According to HSE06, the (100) surface of La6AgGa [I4/mmm] (5.3 Å film) has a theoretical band gap Eg of 0.00 eV.
According to r2SCAN, the (110) surface of TaNbSi [Fmmm] (8.8 Å film) has a density of states within about 0.2 eV of the Fermi energy of 0.669 states/eV per atom.
According to HSE06+D3, a sheet of WMo2Se3Te3 [Cm] (2 layers) has an energy of cleavage of 0.36 J/m².
According to r2SCAN, a neutral O interstitial defect in cubic B3Ba4N6Sr [Im-3m] (28-atom simulation cell, with respect to the elemental phases) has an energy of formation of -5.66 eV.
At the HSE06 level, tetragonal intermetallic HfPd14Ag [P4/mmm] shows a density of states within about 0.4 eV of the Fermi energy of 0.727 states/eV per atom.
At the r2SCAN level, RhPt3 [I4/mmm] shows an a of 3.904 Å, a lattice constant c of 7.821 Å, a density of 19.18 g/cm^3, an average nearest-neighbor distance ⟨dNN⟩ of 2.760 Å and a shortest interatomic distance of 2.760 Å.
According to r2SCAN, the (110) surface of monoclinic AgO8P3 [C2/m] (12.3 Å thick) has an ionisation energy of 6.63 eV.
At the PBEsol level, the (10-10) surface of hexagonal intermetallic Mg3Y3Cu2Ga [P-62m] (19.3 Å thick) shows a theoretical band gap Eg of 0.00 eV.
According to HSE06, the (10-10) surface of Zr6Ga2Al [P-62m] (13.0 Å film) has a density of states within about 0.2 eV of the Fermi energy of 0.981 states/eV per atom.
According to r2SCAN, the (001) surface of orthorhombic barium antimonide (Ba5Sb4) [Cmce] (18.0 Å thick) has a CBM depth below vacuum of 1.74 eV.
At the HISS level, the (11-20) surface of rhombohedral gold tin antimonide (AuSn2Sb) [R-3m] (6.3 Å thick) shows a density of states within about 0.2 eV of the Fermi energy of 0.389 states/eV per atom.
According to PBEsol, a neutral vacant Ag site (site 2 of 2) in tetragonal intermetallic CrAu12Ag3 [P4/mmm] (32-atom supercell) has a mean outward NN displacement Δr around the defect of -0.047 Å and a max. displacement of host atoms of 0.074 Å.
At the HSE06 level, neutral Ga on the Al site (site 2 of 2) in rhombohedral ordered Ga0.75Al0.25P0.625Sb0.375 [R3m] (48-atom simulation cell, with respect to the elemental phases) (remark: doubtful: it includes the strain energy of another functional's geometry) shows an energy of formation of 0.13 eV.
According to LDA, the (100) surface of orthorhombic tantalum silicide (Ta2Si) [Pnma] (13.4 Å thick) has a density of states within about 0.2 eV of the Fermi energy of 0.619 states/eV per atom.
At the r²SCAN+SOC level, tetragonal barium magnesium silver silicide (BaMg2AgSi) [I4mm] shows a density of states within about 0.2 eV of the Fermi energy of 0.418 states/eV per atom.
According to vdW-DF2, neutral Ni on the Ir site (next to 9 Ir and 3 Ni) in hexagonal intermetallic Ir3Ni [P-6m2] (36-atom supercell, Ir-rich conditions) (remark: doubtful: it includes the strain energy of another functional's geometry) has an energy of formation of -1.58 eV.
At the HSE12s level, a thin film exposing the (110) face of titanium iridium oxide (TiIrO4) (thickness ≈ 9 Å, indexed as {100} in the underlying tetragonal cell) shows an ionisation energy of 7.59 eV.
At the HSE06 level, rhombohedral ordered ScP0.5As0.5 [R-3m] shows a density of states within about 0.4 eV of the Fermi energy of 0.090 states/eV per atom.
At the LDA level, the (010) surface of Mg2Zn2Se3Te [Cm] (6.3 Å film) shows a CBM depth below vacuum of 3.85 eV.
According to PBEsol, tetragonal As2Ni4P2Pd3Rh [I4mm] has a density of states within about 0.4 eV of the Fermi energy of 0.566 states/eV per atom, a polycrystalline shear modulus in the Voigt-Reuss-Hill approximation of 25.77 GPa, a Young's modulus E in the Hill approximation of 74.00 GPa, a Γ-point frequency of the computational cell's topmost phonon branch of 416.0 1/cm, an energy relative to the composition-weighted average of Rh2Ni2AsP and Pd2Ni2AsP in their P4mm forms of 7.823 meV/atom and a ν (Hill average) of 0.436.
At the r2SCAN level, Zn substituting for Al in Pt5AlSi [P4/mmm] (1 in 4) shows an a of 3.902 Å, a lattice constant c of 6.936 Å, an average bond length at the dopant site (12 nearest neighbors) of 2.789 Å and a volume change per atom of 0.174 %.
According to r2SCAN, orthorhombic strontium palladium arsenide (Sr3Pd2As3) [Cmcm] has an a of 4.354 Å, a b-axis length of 11.31 Å, a lattice constant c of 16.02 Å, a density of 5.895 g/cm^3, an average nearest-neighbor distance ⟨dNN⟩ of 2.768 Å and a shortest interatomic distance of 2.503 Å.
At the r2SCAN level, substitutional Si on the Ga site (site 3 of 3) in monoclinic ordered Ga0.375Al0.625P0.625As0.375 [Cm] (1-in-6 replacement) shows an energy of substitution of 1.64 eV.
At the PBEsol level, the (001) surface of monoclinic scandium zirconium carbide (Sc2Zr3C4) [C2/m] (14.1 Å thick) shows a density of states within about 0.2 eV of the Fermi energy of 0.467 states/eV per atom.